Q: What does r2SCAN+D3(BJ)-ATM give for 2H-tantalum(IV) selenide?
A: The density of states within about 0.2 eV of the Fermi energy is 0.783 states/eV per atom.

Task: estimate the SCAN result for Ti3SnCGe3 [P3m1, trigonal].
Answer: density of states within about 0.2 eV of the Fermi energy 0.628 states/eV per atom

Task: estimate the r2SCAN+D3(BJ) result for GaMg2PN4 [Pmn21, orthorhombic].
Answer: frequency of the lowest Γ-point optical mode (negative values denote imaginary frequencies) 155.7 cm^-1, relative permittivity ε_r (electronic contribution, averaged over directions) 4.338 and zero-frequency electronic refractive index (directional average) 2.083

Task: estimate the HSE06 result for Os2Ca2SiGeC [Cm, monoclinic].
Answer: bulk elastic modulus 102 GPa